Computed values

We ran GGA-PBEsol on a neutral N vacancy (next to 1 Si) in ZnSiN2 (space group R3m) (28-atom cell) and found that its maximum atomic displacement in the host lattice is 0.278 angstrom.